Computed values

Compound	Space group	System	Functional	Remark	Result
low-density a-InGaZnO4 (ρ = 4.75 g/cm³)	-	Ga atom (neighbours O at 1.83, 1.85 and 1.92 Å; H at 1.61 Å; nearest metal In at 2.90 Å; 1.61 Å from the defect) at interstitial H (charge -1; as H on metal; nearest metals Ga at 1.6 Å, In at 2.2 Å, Zn at 3.5 Å, Zn at 3.8 Å and In at 4.0 Å)	HSE06 ΔSCF on r²SCAN geometries	not checked against measurements; a learned potential made the glass; usually not the lowest form at this charge; without the cell's charged background, about 0.2 eV higher per unit of positive charge	XPS chemical shift ΔEb of the Ga 2p level relative to its mean in the defect-free film -0.03 eV
CuAu-I ordered InGaAs2	P-4m2	Ga-site vacancy, In and Ga in alternate (001) planes (the real alloy is mostly random), charge -3, atom: Ga with 4 As at 2.42 to 2.52 Å, 4.1 Å from the defect	HSE06 ΔSCF on r²SCAN geometries	such values missed their lab check, which had only other elements; one k-point can split like atoms by about 0.3 eV	Ga 2p core-electron binding energy shift (ΔCEBE) relative to the pristine lattice -0.82 eV
a-InGaO (In:Ga = 1:5)	-	Ga atom (with a share of the trapped electrons; neighbours O at 1.81, 1.88 and 1.89 Å; nearest metal In at 2.58 Å; 2.74 Å from the defect) at interstitial H (charge -1; as a hydroxyl; nearest metals Ga at 2.6 Å, Ga at 2.6 Å, Ga at 2.7 Å, Ga at 2.8 Å and Ga at 2.8 Å)	r²SCAN ΔSCF	not checked against measurements; a learned potential made the glass; metals trap two of the electrons, and in HSE06 such forms are almost never as stable as charge +1; includes a lasting rearrangement of the glass; without the cell's charged background, about 0.2 eV higher per unit of positive charge	XPS chemical shift ΔEb of the Ga 2p level relative to its mean in the defect-free film -0.54 eV
Al2O3 on (0001) Al0.25Ga0.75N	-	Ga atom (bonded to 3 N at 1.98 to 2.11 Å and 1 Ga at 2.68 Å; 1.8 Å from the defect's centre; 5.9 Å into the Al0.25Ga0.75N from the interface at the Ga face (0001) of Al0.25Ga0.75N) at an N vacancy (charge -1; 6.1 Å into the Al0.25Ga0.75N from the interface at the N face (000-1) of Al0.25Ga0.75N) in a stack	r²SCAN ΔSCF on HSE06 geometries	atoms' shifts narrowly missed their lab check; one small model of the interface; the glass has partly ordered	Ga 2p binding energy minus its average over interior sites of the Al0.25Ga0.75N without the defect -0.86 eV
amorphous In-Ga oxide (In:Ga = 1:1)	-	Ga atom (neighbours O at 1.81, 1.84 and 1.92 Å; H at 1.60 Å; nearest metal Ga at 2.93 Å; 1.6 Å from the defect) at an O vacancy holding two H (charge 0; as two H on metals; the missing O was bonded to 1 In and 2 Ga; nearest metals Ga at 1.8 Å, In at 2.1 Å, Ga at 2.9 Å, Ga at 3.0 Å and Ga at 3.3 Å)	LAK ΔSCF on r²SCAN geometries	not checked against measurements; a learned potential made the glass; includes a lasting rearrangement of the glass	XPS chemical shift ΔEb of the Ga 2p level relative to its mean in the defect-free film -0.30 eV
beta-Ga2O3	C2/m	Al on Ga's site next to interstitial O, charge -2, on the Ga site with 6 O at 1.94 to 2.08 Å, atom: Ga with 5 O at 1.85 to 2.06 Å, 2.1 Å from the defect	HSE06 ΔSCF on r²SCAN geometries	such values missed their lab check, which had only other elements	ΔEB(Ga 2p) relative to the same site in the perfect lattice -1.04 eV; Ga 2p core-level binding energy shift relative to the average over Ga sites in the perfect crystal -0.99 eV
amorphous phase of In-Ga-Zn-O with 4:1:1 cation stoichiometry	-	Ga atom (neighbours O at 1.87, 1.90, 1.92 and 2.01 Å; H at 1.78 Å; nearest metal Ga at 3.13 Å; 1.78 Å from the defect) at an O vacancy holding one H (charge -1; as H on metal; the missing O was bonded to 1 In and 2 Ga; nearest metals Zn at 1.7 Å, In at 1.8 Å, In at 2.3 Å, In at 2.4 Å and Ga at 3.5 Å)	HSE06 ΔSCF on r²SCAN geometries	not checked against measurements; a learned potential made the glass; metals trap two of the electrons, and in HSE06 such forms are almost never as stable as charge +1; without the cell's charged background, about 0.2 eV higher per unit of positive charge	XPS chemical shift ΔEb of the Ga 2p level relative to its mean in the defect-free film -0.08 eV
amorphous phase of In-Ga-Zn-O with 3:1:2 cation stoichiometry	-	Ga atom (neighbours O at 1.83, 1.86 and 1.93 Å; H at 1.58 Å; nearest metal Zn at 2.98 Å; 1.58 Å from the defect) at interstitial H (charge -1; as H on metal; nearest metals Ga at 1.6 Å, In at 2.2 Å, Zn at 3.2 Å, Zn at 3.3 Å and Zn at 3.3 Å)	r²SCAN ΔSCF	not checked against measurements; a learned potential made the glass; usually not the lowest form at this charge; without the cell's charged background, about 0.2 eV higher per unit of positive charge	XPS chemical shift ΔEb of the Ga 2p level relative to its mean in the defect-free film -0.31 eV